compound, space group, method, formation energy [eV/atom], expt.
H4OGe2Br2, R3m, r²SCAN+rVV10, -0.48, -
dibasic lead sulfate (Pb3O2(SO4)), P21/m, r²SCAN+rVV10, -1.50, formation enthalpy -1373.1 kJ/mol (298 K)